HfIrRhSn (I-4m2), Fe_Ir center, dopant: Fe, 20% by optB88-vdW (remark: doubtful: the average over energy may be far from the value at the Fermi level itself, and can even change the other way) -> near-Fermi-level density of states (DOS, window half-width ≈ 0.4 eV) 0.400 states/eV per atom
Y5PdAl4 (P4/mmm) by GGA-PBEsol (remark: without LO-TO splitting) -> highest phonon wavenumber at q = 0 (without LO–TO splitting) 239 cm^-1